Computed values

trigonal BeCd3SSe3 in P3m1 | r2SCAN | C44 11.29 GPa